## TiSi in Pnma, Ge migration by the vacancy mechanism, on Si's site, paired with a vacancy of Si, axes b < c < a, rich limits set by the pure elements or spontaneous vacancies, ignoring other compounds
PBEsol on r2SCAN geometries results
remark: the same calculation in r2SCAN missed its lab check; diffusion in real samples may be far faster
activation energy of diffusion with equilibrium vacancies (Ti-rich): 4.14 eV
activation energy of diffusion with equilibrium vacancies (Si-rich): 5.85 eV

## RuSi in Pm-3m, Re diffusing by the vacancy mechanism, at a Ru lattice site with a paired Ru vacancy, rich limits bounded by the pure elements or by spontaneously forming vacancies, no competing compounds included
RPBE on r2SCAN geometries results
remark: the same calculation in r2SCAN missed its lab check; diffusion in real samples may be far faster
activation energy of diffusion with equilibrium vacancies (Ru-rich): 5.26 eV
activation energy of diffusion with equilibrium vacancies (Si-rich): 4.79 eV

## Ni$_{2}$Al$_{3}$ in P-3m1, Ir diffusing by the vacancy mechanism, at a Ni lattice site with a paired Ni vacancy, rich limits bounded by the pure elements or by spontaneously forming vacancies, no competing compounds included
optB86b-vdW on r2SCAN geometries results
remark: the same calculation in r2SCAN missed its lab check; diffusion in real samples may be far faster
activation energy of diffusion with equilibrium vacancies (Ni-rich): 4.88 eV
activation energy of diffusion with equilibrium vacancies (Al-rich): 3.34 eV

## AuAl$_{2}$ in Fm-3m, V$_{\mathrm{Al}}$ migration, self-diffusion, chemical potentials bounded by the elemental phases or spontaneous vacancy formation, competing compounds not considered
optB86b-vdW on r2SCAN geometries results
remark: the same calculation in r2SCAN missed its lab check; diffusion in real samples may be far faster
activation energy of diffusion with equilibrium vacancies (Au-rich): 1.97 eV
activation energy of diffusion with equilibrium vacancies (Al-rich): 2.63 eV